First-principles data

YSc4 (I4/mmm), (110) surface plane, film 7.0 angstroms in thickness
functional: PET-OMAD-S (machine-learned potential)
surface formation energy: 1.06 J m-2

Mg2RuSn (P63/mmc), (0001) surface, 8.6 Å film
functional: r2SCAN+SOC
remark: doubtful: it includes the strain energy of another functional's geometry
surface formation energy: 0.92 J m-2

NiSn (P6/mmm), (10-10) surface, 10.6 Å film
functional: r2SCAN+rVV10
remark: doubtful: it includes the strain energy of another functional's geometry
surface formation energy: 1.40 J m-2

Ir3Pt (R-3m), (11-20) surface plane, film 6.8 angstroms in thickness
functional: r²SCAN
surface formation energy: 2.77 J m-2